Simulation summary

Ag2 Ca1 Zn2 (space group I4/mmm) was studied in HSE06, where its elastic modulus C33 equals 83.90 GPa, its elastic modulus C44 equals 21.86 GPa, its Poisson's ratio (Voigt–Reuss–Hill average) equals 0.360, its longitudinal acoustic velocity (polycrystalline average) equals 3.534 km s⁻¹, its isotropic aggregate V_S equals 1.654 km s⁻¹ and its Debye temperature Θ_D from the average sound velocity equals 201.3 K. MgAs2O6 (space group P-31m) was studied in LDA, where its elastic modulus C33 equals 199.1 GPa, its elastic modulus C44 equals 66.57 GPa, its Poisson's ratio (Voigt–Reuss–Hill average) equals 0.255, its longitudinal acoustic velocity (polycrystalline average) equals 7.340 km s⁻¹, its isotropic aggregate V_S equals 4.212 km s⁻¹ and its Debye temperature Θ_D from the average sound velocity equals 653.2 K. Within PBEsol, C2 Mo3 N2 Nb1 (space group P-3m1) is found to have an elastic modulus C33 of 818.4 GPa, an elastic modulus C44 of 262.8 GPa, a Poisson's ratio (Voigt–Reuss–Hill average) of 0.228, a longitudinal acoustic velocity (polycrystalline average) of 8.779 km s⁻¹, an isotropic aggregate V_S of 5.215 km s⁻¹ and a Debye temperature Θ_D from the average sound velocity of 791.5 K. Ga1 Sn1 Zn2 Zr2 (space group P-6m2) was studied in HSE06, where its elastic modulus C33 equals 154.2 GPa, its elastic modulus C44 equals 83.89 GPa, its Poisson's ratio (Voigt–Reuss–Hill average) equals 0.258, its longitudinal acoustic velocity (polycrystalline average) equals 5.119 km s⁻¹, its isotropic aggregate V_S equals 2.924 km s⁻¹ and its Debye temperature Θ_D from the average sound velocity equals 366.2 K. Within PBEsol, Ag2 In1 Sc3 (space group P4/mmm) is found to have an elastic modulus C33 of 104.6 GPa, an elastic modulus C44 of 57.15 GPa, a Poisson's ratio (Voigt–Reuss–Hill average) of 0.322, a longitudinal acoustic velocity (polycrystalline average) of 4.539 km s⁻¹, an isotropic aggregate V_S of 2.324 km s⁻¹ and a Debye temperature Θ_D from the average sound velocity of 284.9 K. RuNiCuAl3 (space group P4mm) was studied in PBEsol, where its elastic modulus C33 equals 227.2 GPa, its elastic modulus C44 equals 114.8 GPa, its Poisson's ratio (Voigt–Reuss–Hill average) equals 0.281, its longitudinal acoustic velocity (polycrystalline average) equals 6.523 km s⁻¹, its isotropic aggregate V_S equals 3.602 km s⁻¹ and its Debye temperature Θ_D from the average sound velocity equals 512.8 K. Bi2 Cd1 K4 (space group R-3m) was studied in PBEsol, where its elastic modulus C33 equals 27.59 GPa, its elastic modulus C44 equals 2.81 GPa, its Poisson's ratio (Voigt–Reuss–Hill average) equals 0.301, its longitudinal acoustic velocity (polycrystalline average) equals 2.318 km s⁻¹, its isotropic aggregate V_S equals 1.236 km s⁻¹ and its Debye temperature Θ_D from the average sound velocity equals 114.9 K. Ge2 Hf1 Mo2 Zr1 (space group I4mm) was studied in PBEsol, where its elastic modulus C33 equals 315.1 GPa, its elastic modulus C44 equals 72.20 GPa and its Poisson's ratio (Voigt–Reuss–Hill average) equals 0.375. Within PBEsol, Al1 Pd1 Pt2 (space group P4/mbm) is found to have an elastic modulus C33 of 257.2 GPa, an elastic modulus C44 of 82.36 GPa, a Poisson's ratio (Voigt–Reuss–Hill average) of 0.372, a longitudinal acoustic velocity (polycrystalline average) of 4.499 km s⁻¹, an isotropic aggregate V_S of 2.029 km s⁻¹ and a Debye temperature Θ_D from the average sound velocity of 278.8 K. Within HSE06, Pd2InSn (space group P4/mmm) is found to have an elastic modulus C33 of 148.2 GPa, an elastic modulus C44 of 29.62 GPa, a Poisson's ratio (Voigt–Reuss–Hill average) of 0.403, a longitudinal acoustic velocity (polycrystalline average) of 3.838 km s⁻¹, an isotropic aggregate V_S of 1.550 km s⁻¹ and a Debye temperature Θ_D from the average sound velocity of 199.7 K. Within HSE06, Ag1 Ga4 La1 Mg1 (space group P4/mmm) is found to have an elastic modulus C33 of 146.7 GPa, an elastic modulus C44 of 38.36 GPa, a Poisson's ratio (Voigt–Reuss–Hill average) of 0.248, a longitudinal acoustic velocity (polycrystalline average) of 4.268 km s⁻¹, an isotropic aggregate V_S of 2.471 km s⁻¹ and a Debye temperature Θ_D from the average sound velocity of 293.9 K. Within PBEsol, Au5 Cd1 (space group P-62m) is found to have an elastic modulus C33 of 217.6 GPa, an elastic modulus C44 of 25.38 GPa, an unscreened plasma energy averaged over polarisation directions of 8.181 eV, an ω_p (basal plane) of 7.964 eV, a Drude plasma energy ħω_p along the c axis of 8.599 eV and a (ρλ)_avg over directions of 9.259 10⁻¹⁶ Ω m². Ca2 Cu1 N2 (space group I4/mmm) was studied in PBEsol, where its elastic modulus C33 equals 232.4 GPa, its elastic modulus C44 equals 36.08 GPa, its unscreened plasma energy averaged over polarisation directions equals 2.782 eV, its ω_p (basal plane) equals 2.852 eV, its Drude plasma energy ħω_p along the c axis equals 2.636 eV and its (ρλ)_avg over directions equals 17.55 10⁻¹⁶ Ω m². Within PBEsol, Cu2 Y3 Zn1 (space group P4/mmm) is found to have an elastic modulus C33 of 114.8 GPa, an elastic modulus C44 of 42.26 GPa, an unscreened plasma energy averaged over polarisation directions of 4.053 eV, an ω_p (basal plane) of 4.194 eV, a Drude plasma energy ħω_p along the c axis of 3.756 eV and a (ρλ)_avg over directions of 13.98 10⁻¹⁶ Ω m². Within PBEsol, Al6P2AsSb3 (space group P3m1) is found to have an elastic modulus C33 of 129.0 GPa, an elastic modulus C44 of 29.40 GPa, a Poisson's ratio (Voigt–Reuss–Hill average) of 0.274, an empirically estimated Vickers hardness of 5.177 GPa, a longitudinal acoustic velocity (polycrystalline average) of 5.474 km s⁻¹ and an isotropic aggregate V_S of 3.055 km s⁻¹. Within r2SCAN+D3(BJ), Te2 V3 (space group I4/mmm) is found to have an elastic modulus C33 of 80.60 GPa, an elastic modulus C44 of 14.16 GPa and a Poisson's ratio (Voigt–Reuss–Hill average) of 0.289.